{"formula": "TaNb₂VC₂", "sg": "Cm", "xc": "WC", "density of states within about 0.2 eV of the Fermi level [states/eV per atom]": 0.384}
{"formula": "InGaSSe", "case": "2D sheet", "xc": "HSEsol", "calculated smallest direct gap [eV]": 2.927}
{"formula": "AgCo", "sg": "P6̄m2", "xc": "DFT (r2SCAN)", "net magnetic moment [μB per atom]": 0.90}
{"formula": "Mn5Si3-type Ti₅Si₃", "xc": "DFT-LDA", "formation energy [eV per atom]": -0.84, "expt.": "formation enthalpy = -579 kJ/mol (hexagonal)"}